Co2Pd2Ni3 (Imm2) by EAM (force field) -> shear modulus (Hill average) 53.63 GPa, Young's modulus (Hill average) 144.7 GPa, Poisson's ratio (Hill average) 0.349, longitudinal speed of sound in a polycrystal 4.857 km/s, transverse speed of sound in a polycrystal 2.341 km/s, elastic Debye temperature 339.5 K